formula, system, theory, remark, result
dissociation of adsorbed NiI into adsorbed Ni and adsorbed I on Ni/Si-terminated NiSi(111), -, RPBE//rev-vdW-DF2, this method puts whole depositions too far uphill, ΔE_rxn (species adsorbed separately) 0.07 eV
"bare Cu(111) versus methylated amorphous SiO2 (a model of SiOCH), with 2.8 Si-CH3 and 1.4 OH per nm²", "initial uptake of RuO4 after the inhibitor methanethiol (100 Pa; a layer with a one-molecule gap in each cell wherever it stays), precursor at 10 Pa", transition-state theory on optB88-vdW//r2SCAN+rVV10 (no better than guessing on published processes), "r2SCAN+rVV10 missed its lab check on sticking probabilities; first steps on ideal surfaces, not a film's selectivity; one patch of a glass that a learned potential made; the slab may have a lower form; this approach missed its lab check on selectivity", decadic logarithm of the uptake rate ratio r(Cu(111))/r(SiOCH) at 150 °C 12.0